First-principles data

DFT-r2SCAN predicts that LiSbTe2 in P-3m1, No. 164 has a mean atomic volume of 28.7 Å³/atom.
PET-OMat-S (machine-learned potential) gives IrMnPb2Y2 in P-4m2, No. 115 an elastic stiffness constant C44 of 18.56 GPa.